formula	space group	system	functional	remark	result
zirconium nickel tin half-Heusler	-	(110) slab, 10.7-Å-thick slab	LAK	-	work function 4.1 eV
ZnCdSSe	P3m1, trigonal	(112̄0) slab, 6.1-Å-thick slab	DFT (PBEsol)	doubtful: it includes the strain energy of another functional's geometry	surface formation energy 0.3 J/m^2